| Compound | Space group | Case | Method | Remark | Result |
|---|---|---|---|---|---|
| Mo6NbTi | P4/mmm, no. 123 | - | PET-OMat-S (machine-learned potential) | - | shear modulus (Hill average) 77.28 GPa; Young's modulus (Hill average) 207.8 GPa; elastic constant C11 321.3 GPa; elastic constant C12 194.7 GPa; elastic constant C13 151.4 GPa; elastic constant C33 365.8 GPa |
| GaAuAg2F6 | C2/m, no. 12 | - | PET-MAD-S 1.6 (machine-learned potential) | - | shear modulus (Hill average) 18.24 GPa; Young's modulus (Hill average) 49.44 GPa; Poisson's ratio (Hill average) 0.355; longitudinal speed of sound in a polycrystal 3.384 km/s; transverse speed of sound in a polycrystal 1.604 km/s; elastic Debye temperature 223.1 K |
| BiAg3S4 | I-42m, no. 121 | - | SevenNet-0 (machine-learned potential) | doubtful: it relaxed to a cell whose proportions differ from the given one's by over 8% | shear modulus (Hill average) 5.08 GPa; Young's modulus (Hill average) 14.75 GPa; elastic constant C11 60.60 GPa; elastic constant C12 56.93 GPa; elastic constant C13 49.38 GPa; elastic constant C33 49.57 GPa |
| Sr2RuAlO6 | Fm-3m | - | MACE-MPA-0 (machine-learned potential) | not the ground state | shear modulus (Hill average) 82.09 GPa; Young's modulus (Hill average) 209.8 GPa; elastic constant C11 250.1 GPa; elastic constant C12 110.8 GPa; elastic constant C44 91.60 GPa; Poisson's ratio (Hill average) 0.278 |
| AlGaSc | P4/nmm, no. 129 | - | MACE-MPA-0 (machine-learned potential) | - | shear modulus (Hill average) 45.17 GPa; Young's modulus (Hill average) 113.5 GPa; elastic constant C11 127.1 GPa; elastic constant C12 71.04 GPa; elastic constant C13 39.54 GPa; elastic constant C33 143.9 GPa |
| CdHg3S2Te2 | Amm2 | - | PET-OMAD-S (machine-learned potential) | - | shear modulus (Hill average) 11.12 GPa; Young's modulus (Hill average) 30.98 GPa; Poisson's ratio (Hill average) 0.393; longitudinal speed of sound in a polycrystal 2.951 km/s; transverse speed of sound in a polycrystal 1.240 km/s; elastic Debye temperature 134.8 K |
| Ni2CoFe | P4/mmm, no. 123 | - | MACE-MPA-0 (machine-learned potential) | - | shear modulus (Hill average) 97.96 GPa; Young's modulus (Hill average) 252.4 GPa; elastic constant C11 276.3 GPa; elastic constant C12 173.0 GPa; elastic constant C13 147.0 GPa; elastic constant C33 302.9 GPa |
| Cd3Zn3SeTe5 | P3m1, no. 156 | - | PBEsol | - | shear modulus (Hill average) 17.07 GPa; Young's modulus (Hill average) 45.52 GPa; elastic constant C11 66.97 GPa; elastic constant C12 34.91 GPa; elastic constant C13 29.75 GPa |
| CuK4RbO2Te | P4/mmm, no. 123 | - | MACE-MPA-0 (machine-learned potential) | - | shear modulus (Hill average) 8.51 GPa; Young's modulus (Hill average) 22.53 GPa; elastic constant C11 37.96 GPa; elastic constant C12 10.29 GPa; elastic constant C13 12.98 GPa; elastic constant C33 43.98 GPa |
| AgPtY2 | Amm2, no. 38 | - | PET-OMAD-S (machine-learned potential) | - | shear modulus (Hill average) 26.44 GPa; Young's modulus (Hill average) 71.97 GPa; Poisson's ratio (Hill average) 0.361; longitudinal speed of sound in a polycrystal 3.695 km/s; transverse speed of sound in a polycrystal 1.723 km/s; elastic Debye temperature 204.9 K |
| BAl2PAs2 | I-4m2 | - | LDA | - | shear modulus (Hill average) 55.86 GPa; Young's modulus (Hill average) 140.5 GPa; elastic constant C11 178.6 GPa; elastic constant C12 33.87 GPa; elastic constant C13 68.12 GPa |
| SrIrO6I | P312 | - | BLYP | - | shear modulus (Hill average) 36.76 GPa; Young's modulus (Hill average) 94.49 GPa; elastic constant C11 161.2 GPa; elastic constant C12 72.24 GPa; elastic constant C13 42.43 GPa |
| InScGaN3 | P2/m, no. 10 | - | PBEsol | - | shear modulus (Hill average) 99.29 GPa; Young's modulus (Hill average) 246.2 GPa; Poisson's ratio (Hill average) 0.240; longitudinal speed of sound in a polycrystal 6.558 km/s; transverse speed of sound in a polycrystal 3.837 km/s; elastic Debye temperature 567.1 K |
| RuSc4 | I4/m, no. 87 | - | PET-MAD-S 1.6 (machine-learned potential) | - | shear modulus (Hill average) 26.39 GPa; Young's modulus (Hill average) 69.70 GPa; elastic constant C11 91.53 GPa; elastic constant C12 48.56 GPa; elastic constant C13 37.25 GPa; elastic constant C33 165.5 GPa |
| Zn2HgMgTe2Se2 | C2, no. 5 | - | SevenNet-0 (machine-learned potential) | - | shear modulus (Hill average) 14.34 GPa; Young's modulus (Hill average) 38.75 GPa; highest zone-centre vibration of the computed cell 258.9 cm⁻¹; energy of mixing from MgHgZn2Se4 and MgHgZn2Te4 in the I-42m structure 9.941 meV/atom; Poisson's ratio (Hill average) 0.351; longitudinal speed of sound in a polycrystal 3.382 km/s |
| RbCdAs | P4/nmm | - | PBEsol | - | shear modulus (Hill average) 15.18 GPa; Young's modulus (Hill average) 37.95 GPa; elastic constant C11 61.33 GPa; elastic constant C12 11.93 GPa; elastic constant C13 14.30 GPa; elastic constant C33 32.48 GPa |
| W7Ta | P4/mmm, no. 123 | - | PET-OMAD-S (machine-learned potential) | - | shear modulus (Hill average) 111.3 GPa; Young's modulus (Hill average) 294.9 GPa; elastic constant C11 429.8 GPa; elastic constant C12 198.8 GPa; elastic constant C13 209.4 GPa; elastic constant C33 419.8 GPa |
| lanthanum orthovanadate (LaVO4) | I4_1/a, no. 88 | I41/a before relaxation | PBEsol | - | shear modulus (Hill average) 47.22 GPa; Young's modulus (Hill average) 127.0 GPa; energy relative to the I41/amd structure 25.45 meV/atom; Poisson's ratio (Hill average) 0.344; longitudinal speed of sound in a polycrystal 6.108 km/s |
| SnHgRb2Te4 | I-42m, no. 121 | - | PET-OMAD-S (machine-learned potential) | - | shear modulus (Hill average) 8.64 GPa; Young's modulus (Hill average) 21.98 GPa; elastic constant C11 28.30 GPa; elastic constant C12 8.92 GPa; elastic constant C13 8.24 GPa; elastic constant C33 38.20 GPa |
| Zn3Mg3S2Te4 | P1, no. 1 | - | PBEsol | - | shear modulus (Hill average) 18.17 GPa; Young's modulus (Hill average) 48.41 GPa; highest zone-centre vibration of the computed cell 349.8 cm⁻¹; energy of mixing from Zn3STe2 and Mg3STe2 in the Imm2 structure 34.43 meV/atom; Poisson's ratio (Hill average) 0.332; longitudinal speed of sound in a polycrystal 4.082 km/s |
| PbSnS4 | P2_1/c, no. 14 | - | PET-OMat-S (machine-learned potential) | - | shear modulus (Hill average) 8.91 GPa; Young's modulus (Hill average) 24.83 GPa; highest zone-centre vibration of the computed cell 460.5 cm⁻¹; Poisson's ratio (Hill average) 0.394; longitudinal speed of sound in a polycrystal 3.332 km/s; transverse speed of sound in a polycrystal 1.395 km/s |
| zinc tantalate (ZnTa2O6) | C2/m, no. 12 | - | MACE-MPA-0 (machine-learned potential) | - | shear modulus (Hill average) 37.14 GPa; Young's modulus (Hill average) 99.86 GPa; Poisson's ratio (Hill average) 0.344; longitudinal speed of sound in a polycrystal 4.532 km/s; transverse speed of sound in a polycrystal 2.208 km/s; elastic Debye temperature 316.8 K |
| PbK2SSe | P2_1/m, no. 11 | - | PET-OMAD-S (machine-learned potential) | - | shear modulus (Hill average) 9.10 GPa; Young's modulus (Hill average) 22.77 GPa; Poisson's ratio (Hill average) 0.252; longitudinal speed of sound in a polycrystal 2.723 km/s; transverse speed of sound in a polycrystal 1.568 km/s; elastic Debye temperature 157.6 K |
| K2CdF6 | Fm-3m | - | PBEsol | - | shear modulus (Hill average) 4.28 GPa; Young's modulus (Hill average) 11.93 GPa; elastic constant C11 24.39 GPa; elastic constant C12 16.37 GPa; elastic constant C44 4.46 GPa; Poisson's ratio (Hill average) 0.396 |
| KAlSi | P63/mmc | - | PET-OMat-S+D3(BJ) (machine-learned potential) | - | shear modulus (Hill average) 24.26 GPa; Young's modulus (Hill average) 58.47 GPa; elastic constant C11 115.4 GPa; elastic constant C12 38.81 GPa; elastic constant C13 1.85 GPa; elastic constant C33 38.89 GPa |
| Al5InN6 | P31m, no. 157 | - | r2SCAN | - | shear modulus (Hill average) 117.6 GPa; Young's modulus (Hill average) 294.9 GPa; elastic constant C11 371.0 GPa; elastic constant C12 132.2 GPa; elastic constant C13 104.2 GPa |
| SrTe2 | I4/mcm, no. 140 | - | r2SCAN | - | shear modulus (Hill average) 20.85 GPa; Young's modulus (Hill average) 52.12 GPa; elastic constant C11 58.87 GPa; elastic constant C12 38.34 GPa; elastic constant C13 17.09 GPa |
| chalcopyrite MgSiAs2 | I-42d | - | PBEsol | - | shear modulus (Hill average) 27.03 GPa; Young's modulus (Hill average) 70.88 GPa; elastic constant C11 99.50 GPa; elastic constant C12 45.92 GPa; elastic constant C13 53.24 GPa; elastic constant C33 68.05 GPa |
| SnRhTiLi | F-43m, no. 216 | - | PBEsol | - | shear modulus (Hill average) 67.18 GPa; Young's modulus (Hill average) 173.9 GPa; elastic constant C11 197.2 GPa; elastic constant C12 113.1 GPa; elastic constant C44 91.93 GPa |
| VW3 | Cmcm, no. 63 | - | MACE-MPA-0 (machine-learned potential) | - | shear modulus (Hill average) 121.9 GPa; Young's modulus (Hill average) 325.4 GPa; Poisson's ratio (Hill average) 0.335; longitudinal speed of sound in a polycrystal 5.513 km/s; transverse speed of sound in a polycrystal 2.749 km/s; elastic Debye temperature 368.3 K |
| PbCaRb2O4 | P2/m, no. 10 | - | SevenNet-l3i5 (machine-learned potential) | - | shear modulus (Hill average) 35.38 GPa; Young's modulus (Hill average) 89.94 GPa; highest zone-centre vibration of the computed cell 448.3 cm⁻¹; Poisson's ratio (Hill average) 0.271; longitudinal speed of sound in a polycrystal 4.442 km/s; transverse speed of sound in a polycrystal 2.490 km/s |
| Mg2AuBaSi | I4mm, no. 107 | - | PET-OMat-S (machine-learned potential) | - | shear modulus (Hill average) 23.94 GPa; Young's modulus (Hill average) 61.31 GPa; elastic constant C11 83.43 GPa; elastic constant C12 21.39 GPa; elastic constant C13 35.96 GPa; elastic constant C33 65.44 GPa |